DFT results

| Formula | Space group | Theory | Remark | Harmonic mean of the directional hole effective masses [m₀] |
|---|---|---|---|---|
| intermetallic NaBaZnBi | F-43m, #216 | DFT (r2SCAN) | doubtful | 0.805 |
| Zr2HfS4Se2 | Cm | MVS | - | 0.532 |
| Cd4PbS3Te2 | Cm, #8 | DFT (r2SCAN) | doubtful | 1.363 |
| Cl6GeK2 | I4/m, #87 | DFT (r2SCAN) | doubtful | 1.533 |